First-principles data

compound  case  method  remark  net Co growth per cycle (100 °C) [atoms/nm²]  net Si growth per cycle (100 °C) [atoms/nm²]
thermal ALD CoSi film deposited on the cobalt/silicon-terminated (100) face of CoSi by pulsing Co(Me-amd)2 first and SiH3N(CH3)2 second  doses: 10 Pa for 2 s then 100 Pa for 10 s, with 5 s purges, Me-amd: N,N'-dimethylacetamidinate  a mean-field microkinetic model on r²SCAN+rVV10//rev-vdW-DF2 (worse than guessing on published processes)  this model missed its lab check; growth from the precursor alone may be false; the precursor already loosens a ligand as it lands; the model has no sink for the precursor's carbon, so any that stays limits growth; the precursor may be bound too weakly, as this method favours another spin; the slab's lower magnetic state isn't used; no growth of CoSi, with solid C favoured; that may be false, as this functional puts deposition too far uphill  0.00  0.00
thermal atomic layer deposition of CoSi2 from Co(CO)3(NO) followed by SiH3CH3 on the Si-terminated CoSi2(111) surface  doses: 10 Pa for 2 s then 100 Pa for 10 s, with 5 s purges  a mean-field microkinetic model on optB88-vdW//rev-vdW-DF2 (worse than guessing on published processes)  this model missed its lab check; the model has no sink for the precursor's carbon, so any that stays limits growth; saturation is unsure, as dense layers rebuild the surface; no growth of CoSi2, with solid Si3N4 favoured; that may be false, as this functional puts deposition too far uphill  0.00  0.00